First-principles data

[r²SCAN] LaHfZrIr₂ in #119: formation energy = -0.9 eV per atom
[r²SCAN] Ni₃P₂ in #12: formation energy = -0.4 eV per atom